DFT results

compound  space group  case  functional  result
Y2CSe  P63/mmc  -  r2SCAN meta-GGA  lattice parameter along the a axis 3.765 angstrom; length of lattice vector c 13.25 angstrom
LuMoO4  C2/c  -  r2SCAN meta-GGA  lattice parameter along the a axis 6.884 angstrom; unit-cell parameter b 10.85 angstrom; length of lattice vector c 5.022 angstrom
potassium tritelluride  Pnma  Bi incorporated on the Te sublattice (6-fold site), 1 in 24  r2SCAN meta-GGA  lattice parameter along the a axis 16.38 angstrom; unit-cell parameter b 10.15 angstrom; length of lattice vector c 4.691 angstrom; average of the 2 shortest interatomic distances from the doping site 2.921 angstrom; volume change per atom 0.394 %
As4Ga6PSb  Cm  Ge incorporated on the Ga sublattice (site 1 of 6), 1 in 18  r2SCAN meta-GGA  lattice parameter along the a axis 14.95 angstrom; unit-cell parameter b 4.058 angstrom; length of lattice vector c 9.636 angstrom; average of the 4 shortest interatomic distances from the doping site 2.518 angstrom; volume change per atom 0.602 %